MoF4 in P42/mnm
functional: HSE06
calculated band gap E$_g$: 2.69 eV